Calculated properties

Calculations on LiC12 in No. 191 with LDA (remark: doubtful: it includes the strain energy of another functional's geometry) yield a formation energy per atom of 0.0 eV atom⁻¹.

With GGA-PBEsol, we obtain for a C substitutional on N (site 2 of 8) in Sn3GeSi2N8 in No. 6 (6.25% C) (remark: doubtful) a calculated electronic gap between occupied and empty levels of 0.000 eV.

Calculations on Ni2Cu3Al5 in No. 8 with PBE+rVV10L yield a density of states N(E) averaged over approximately EF ± 0.4 eV of 0.291 states/eV per atom.

Calculations on the Ga2AsSb (11-20) surface in No. 156 (6.3 Å film) with GGA-PBE yield a calculated energy band gap of 0.5 eV. Measurements on bulk GaAs0.5Sb0.5 (alloy, F-43m) find a band gap of 0.81 eV.

Calculations on TiAl2 in Cmcm with GGA-PBEsol yield a density of states N(E) averaged over approximately EF ± 0.2 eV of 0.713 states/eV per atom.

With MACE-MPA-0 (machine-learned potential), we obtain for CoNiSi4 in No. 59 an average volume per atom of 13 Å³/atom.

With LDA+U, we obtain for a nanosheet of pyrochroite H2MnO2 (2 layers) (remark: not the ground state) a magnetic moment of 1.0 μB/atom.

Calculations on a sheet of Ga2SeS in R3m (3 layers) with MACE-MPA-0+D3(BJ) (machine-learned potential) yield a cleavage energy Ecl of 0.3 J m-2.

Calculations on the rutile VO2 (100) surface (9.2 Å film) with PBE+U (remark: doubtful: the cells may be in different spin or electronic states, so their differences needn't come from the stated change) yield a density of states N(E) averaged over approximately EF ± 0.2 eV of 0.254 states/eV per atom.

With GGA-PBEsol, we obtain for O substituting for N (site 4 of 8) in Si3Ge3N8 in Cc (1 in 16) an a-axis lattice constant of 7.939 Å, a b lattice parameter of 14.21 Å, a cell parameter along the c axis of 5.753 Å, an average of the 3 shortest interatomic distances from the doping site of 1.906 Å and an atomic volume change ΔΩ/Ω0 of 1.384 %.

With GGA-PBE, we obtain for Te substituting for As in zinc-blende GaAs in F-43m (1 in 16) an a-axis lattice constant of 5.822 Å, an average of the 4 shortest interatomic distances from the doping site of 2.737 Å and an atomic volume change ΔΩ/Ω0 of 2.835 %.

With GGA-PBEsol, we obtain for Mg2CdC3N6 in C2/m a ρ_calc of 3.368 g/cm3, an average nearest-neighbor distance ⟨dNN⟩ of 1.487 Å, an a-axis lattice constant of 5.792 Å, a b lattice parameter of 10.04 Å, a cell parameter along the c axis of 5.127 Å and a conventional unit cell angle β of 111.5 degrees.